Simulation summary

* non-crystalline In–Ga–Zn oxide with [In]:[Ga]:[Zn] = 1:1:4, O atom (bonded to 1 In, 1 Ga and 1 Zn; to 1 In, 1 Ga and 2 Zn without the defect; 3.19 Å from the defect) at an O vacancy with one H 3.0 Å away (charge -1; as H on metal; the missing O was bonded to 1 In and 2 Zn; the metals nearest to the vacant site are In at 1.5 Å, Zn at 1.7 Å, Zn at 2.6 Å, Ga at 3.1 Å and Zn at 3.1 Å): LAK on r2SCAN geometries (remark: such values missed their lab check; a learned potential made the glass; metals trap two of the electrons, and in HSE06 such forms are almost never as stable as charge +1) quadrupole coupling C_Q of ¹⁷O 3.38 MHz
* amorphous Ga-Zn mixed oxide with a molar Ga-to-Zn ratio of 5:1, O atom (bonded to 3 Ga; 3.03 Å from the defect) at an O vacancy (charge 0; the missing O was bonded to 3 Ga; nearest metals Ga at 1.5 Å, Ga at 1.8 Å, Ga at 2.4 Å, Zn at 3.2 Å and Ga at 3.5 Å): HSE06 on r2SCAN geometries (remark: such values missed their lab check; a learned potential made the glass) quadrupole coupling C_Q of ¹⁷O 6.08 MHz
* amorphous In-Zn mixed oxide with a molar In-to-Zn ratio of 2:1, O atom (bonded to 3 In; to 4 In without the defect; 2.35 Å from the defect) at an O vacancy (charge +2; the missing O was bonded to 3 In and 1 Zn; nearest metals In at 2.3 Å, In at 2.5 Å, In at 2.6 Å, In at 2.8 Å and Zn at 2.9 Å): LAK on r2SCAN geometries (remark: such values missed their lab check; a learned potential made the glass; includes a lasting rearrangement of the glass) quadrupole coupling C_Q of ¹⁷O 6.21 MHz
* amorphous In-Ga-Zn oxide (In:Ga:Zn = 5:1:6), O atom (bonded to 4 Zn; 3.17 Å from the defect) at an O vacancy holding one H (charge -1; as H on metal; the missing O was bonded to 2 In and 2 Zn; nearest metals Zn at 1.8 Å, In at 1.9 Å, In at 1.9 Å, Zn at 2.5 Å and Zn at 3.1 Å): HSE06 on r2SCAN geometries (remark: such values missed their lab check; a learned potential made the glass; the structure isn't a minimum in HSE06; metals trap two of the electrons, and in HSE06 such forms are almost never as stable as charge +1) quadrupole coupling C_Q of ¹⁷O -2.00 MHz
* amorphous In-Ga mixed oxide with a molar In-to-Ga ratio of 1:2, O atom (bonded to 3 Ga at 1.86 to 1.92 Å), defect-free quenched configuration #8: LAK on r2SCAN geometries (remark: such values missed their lab check; a learned potential made the glass) quadrupole coupling C_Q of ¹⁷O 5.63 MHz
* amorphous In-Ga mixed oxide with a molar In-to-Ga ratio of 1:5, O atom (bonded to 1 In and 2 Ga; to 2 In and 2 Ga without the defect; 2.70 Å from the defect) at interstitial H (charge -1; as H on metal; nearest metals In at 1.8 Å, In at 2.0 Å, Ga at 2.8 Å, Ga at 2.8 Å and In at 3.2 Å): r2SCAN (remark: such values missed their lab check; a learned potential made the glass; usually not the lowest form at this charge; includes a lasting rearrangement of the glass) quadrupole coupling C_Q of ¹⁷O 3.55 MHz, field-gradient asymmetry η 0.89
* amorphous In-Ga mixed oxide with a molar In-to-Ga ratio of 2:1, O atom (bonded to 1 In and 2 Ga; 3.38 Å from the defect) at an O vacancy (charge +2; the missing O was bonded to 3 In and 1 Ga; nearest metals In at 2.4 Å, Ga at 2.5 Å, In at 2.5 Å, In at 2.6 Å and Ga at 3.3 Å): LAK on r2SCAN geometries (remark: such values missed their lab check; a learned potential made the glass; includes a lasting rearrangement of the glass) quadrupole coupling C_Q of ¹⁷O 5.66 MHz
* non-crystalline In–Ga–Zn oxide with [In]:[Ga]:[Zn] = 1:2:1, O atom (bonded to 2 In and 1 Ga at 1.82 to 2.18 Å), defect-free quenched configuration #6: r2SCAN with semicore states (remark: such values missed their lab check; a learned potential made the glass) quadrupole coupling C_Q of ¹⁷O 5.26 MHz
* non-crystalline In–Ga–Zn oxide with [In]:[Ga]:[Zn] = 2:3:1, O atom (bonded to 1 In and 2 Ga; 3.19 Å from the defect) at interstitial H (charge +1; as a hydroxyl; nearest metals Ga at 2.5 Å, In at 2.6 Å, In at 2.8 Å, In at 2.8 Å and In at 3.1 Å): LAK on r2SCAN geometries (remark: such values missed their lab check; a learned potential made the glass) quadrupole coupling C_Q of ¹⁷O 4.63 MHz
* amorphous Ga-Zn mixed oxide with a molar Ga-to-Zn ratio of 2:1, O atom (bonded to 3 Ga; 3.26 Å from the defect) at interstitial H (charge -1; as a hydroxyl; nearest metals Zn at 2.4 Å, Ga at 2.4 Å, Ga at 2.4 Å, Zn at 2.5 Å and Ga at 2.6 Å): HSE06 on r2SCAN geometries (remark: such values missed their lab check; a learned potential made the glass; metals trap two of the electrons; includes a lasting rearrangement of the glass) quadrupole coupling C_Q of ¹⁷O 6.53 MHz
* Ga2O3 (amorphous), O atom (bonded to 3 Ga at 1.83 to 1.94 Å), defect-free quenched configuration #6: LAK on r2SCAN geometries (remark: such values missed their lab check; a learned potential made the glass) quadrupole coupling C_Q of ¹⁷O 5.21 MHz
* amorphous In-Ga mixed oxide with a molar In-to-Ga ratio of 1:1, O atom (bonded to 1 In and 2 Ga; 3.29 Å from the defect) at an O vacancy (charge 0; the missing O was bonded to 1 In and 2 Ga; nearest metals In at 1.5 Å, Ga at 1.8 Å, Ga at 2.5 Å, Ga at 3.0 Å and Ga at 3.6 Å): LAK on r2SCAN geometries (remark: such values missed their lab check; a learned potential made the glass) quadrupole coupling C_Q of ¹⁷O 5.69 MHz